First-principles data

We ran optB86b-vdW on CoPt$_{2}$ (space group Immm) (on the lattice of RhPt2) and found that its magnetization M is 0.88 μB/atom.
When Ga$_{2}$FeAsS$_{3}$ (space group Cm) (on the lattice of Ga2AlAsS3) is calculated with DFT (PBEsol), the magnetization M is 0.56 μB/atom.